Computed values

When tetragonal Ag1 Hf4 Zn1 (P4/mmm, no. 123) is calculated with r2SCAN, the electric field gradient (EFG) V$_{zz}$ at silver nuclei is -6.85 ×10²¹ V/m², the Ag-site field-gradient asymmetry parameter is 0.00, the electric field gradient (EFG) V$_{zz}$ at zinc nuclei is -1.35 ×10²¹ V/m², the Zn-site field-gradient asymmetry parameter is 0.00, the modulus of the zinc nuclear quadrupole coupling e²Qq/h is 3.98 MHz and the highest nuclear quadrupole resonance frequency of zinc is 1.19 MHz.
When orthorhombic Rb2 S2 Se1 Ti1 (Cmcm, no. 63) is calculated with r²SCAN+rVV10, the electric field gradient (EFG) V$_{zz}$ at rubidium nuclei is 3.58 ×10²¹ V/m², the Rb-site field-gradient asymmetry parameter is 0.88, the modulus of the rubidium nuclear quadrupole coupling e²Qq/h is 11.6 MHz, the highest nuclear quadrupole resonance frequency of rubidium is 6.48 MHz, the electric field gradient (EFG) V$_{zz}$ at titanium nuclei is 2.32 ×10²¹ V/m² and the Ti-site field-gradient asymmetry parameter is 0.63.